DFT results

Compound, System, Functional, Remark, Ionization potential [eV]
InGaSeTe, "sheet, two layers, turned 180°, Te over In", HSEsol, doubtful, 6.09
BiSbSeTe2, two-dimensional crystal, hybrid DFT (HSE06), doubtful, 5.37
indium(II) telluride, two-dimensional crystal, PBE+D3(BJ), -, 5.46
WS2, "sheet, two layers, parallel, S over W", HSE06@PBE, doubtful, 5.49
stannic sulfide, "two-dimensional crystal, two monolayers in the same orientation, sulfur above sulfur", HSE06+D3(BJ), -, 7.33
BiSbSTe2, "sheet, two layers, turned 180°, Te over Te", PBE+D3(BJ), doubtful, 4.93
MoSTe, "two-dimensional crystal, 180°-twisted bilayer with S in the hollow position", PBE+D3(BJ), doubtful, 3.40
InGaO2, sheet, DFT (PBE), doubtful, 7.37